DFT results

At the RPBE level, the •Ga≡N3 defect near the SiO2/GaN(1-100) interface (0.7 Å into the GaN from interface 2, total charge 0, reaction: Ga• + H2 → Ga-H + H) (remark: one path at one site in one model; not checked against measurements) shows an energy of the initial state relative to the neutral dangling bond alone and H2 in the gas of 0.38 eV and a reaction energy from separated reactants to separated products of 1.62 eV.